Formula	Space group	Case	Method	Result
monoclinic In2Al3P4Sb	#8	-	r2SCAN	mean electron effective mass 0.34 electron masses
hexagonal InGaS3	#169	Sn on the In site, 1/6 substitution	r2SCAN	substitution energy 1.48 eV
tetragonal Pt5Ag4	#139	-	PBEsol	volume 15.6 Å³ per atom
tetragonal CaRh2Ge2	#139	-	r2SCAN-L	density of states within about 0.2 eV of the Fermi level 0.315 states/eV per atom